DFT results

According to r2SCAN+rVV10, a Ga atom (bonded to 2 C, and to 2 Ru and Al of the surface) of intact adsorbed GaEt3 on bare RuAl(110) (coverage 1.00 per nm²) (remark: partly dissociated, with a bond stretched by over 18%; at best metastable, as a reacted form is lower) has a minimum Ga–C bond length of 2.00 angstrom, a d$_{max}$(Ga–C) of 2.02 angstrom, a minimum adsorbate–substrate bond length d(Ga–Ru) of 2.53 angstrom, a Ga-Ru bond length to surface (max) of 2.67 angstrom, a d(Ga–Al_surf) of 2.64 angstrom and a height along the surface normal, measured from the adsorbate-free slab's topmost heavy atom of 2.1 angstrom.
At the r2SCAN+rVV10 level, a Ga atom (in C4H10Ga; bonded to 2 C, and to 3 Ru of the surface) of reacted GaEt3 (split into C4H10Ga (on Ru) and C2H5 (on Ru)) on Ru(0001)-(2×2) with 0.25 ML of O in hcp sites (coverage 0.99 per nm²) (remark: other products may be lower) shows a minimum Ga–C bond length of 2.00 angstrom, a d$_{max}$(Ga–C) of 2.01 angstrom, a minimum adsorbate–substrate bond length d(Ga–Ru) of 2.62 angstrom, a Ga-Ru bond length to surface (max) of 2.74 angstrom and a height along the surface normal, measured from the adsorbate-free slab's topmost heavy atom of 1.1 angstrom.
At the r2SCAN+rVV10 level, a Ga atom (bonded to 3 C, and to N of the surface) of intact adsorbed GaMe3 on AlN(0001) with three NH$_{2}$ and one NH$_{3}$ per four outermost Al atoms, one on each (coverage 1.00 per nm²) (remark: the slab has an unscreened polarization field) shows a minimum Ga–C bond length of 1.98 angstrom, a d$_{max}$(Ga–C) of 1.99 angstrom, a d(Ga–N_surf) of 2.31 angstrom and a height along the surface normal, measured from the adsorbate-free slab's topmost heavy atom of 2.4 angstrom.
According to r2SCAN+rVV10, a Ga atom (bonded to 3 C, and to O of the surface) of intact adsorbed GaEt3 on 0.5 ML O(3-fold hollow)/Mo(110)-(2×1) (coverage 0.89 per nm²) (remark: at best metastable, as a reacted form is lower) has a minimum Ga–C bond length of 1.99 angstrom, a d$_{max}$(Ga–C) of 2.01 angstrom, a d(Ga–O_surf) of 2.16 angstrom and a height along the surface normal, measured from the adsorbate-free slab's topmost heavy atom of 2.2 angstrom.
At the r2SCAN+rVV10 level, a Ga atom (in C2H6Ga; bonded to 2 C, and to N of the surface) of the adsorbed product of the step N-H* + GaMe3 → N-GaMe2* + CH4 on (0001)-oriented β-Si$_{3}$N$_{4}$ with surface concentrations of 6.0 × 10¹⁴ NH$_{2}$/cm² and 6.0 × 10¹⁴ NH/cm² (coverage 0.67 per nm²) (remark: the product may have lower forms) shows a minimum Ga–C bond length of 1.95 angstrom, a d$_{max}$(Ga–C) of 1.96 angstrom, a d(Ga–N_surf) of 1.82 angstrom and a height along the surface normal, measured from the adsorbate-free slab's topmost heavy atom of 1.8 angstrom.
At the r2SCAN+rVV10 level, a Ga atom (bonded to 3 C, and to O of the surface) of intact adsorbed GaMe3 on α-cristobalite SiO$_{2}$(101) with 4.9 Q³ silanols/nm² (coverage 0.61 per nm²) shows a minimum Ga–C bond length of 1.97 angstrom, a d$_{max}$(Ga–C) of 1.98 angstrom, a d(Ga–O_surf) of 2.26 angstrom and a height along the surface normal, measured from the adsorbate-free slab's topmost heavy atom of 1.6 angstrom.
According to r2SCAN+rVV10, a Ga atom (in C4H10Ga; bonded to 2 C, and to 4 W of the surface) of reacted GaEt3 (split into C4H10Ga (on W) and C2H5 (on W)) on bare W(110) slab (coverage 0.88 per nm²) (remark: other products may be lower) has a minimum Ga–C bond length of 1.99 angstrom, a d$_{max}$(Ga–C) of 2.06 angstrom, a minimum adsorbate–substrate bond length d(Ga–W) of 2.61 angstrom, a Ga-W bond length to surface (max) of 3.02 angstrom and a height along the surface normal, measured from the adsorbate-free slab's topmost heavy atom of 2.1 angstrom.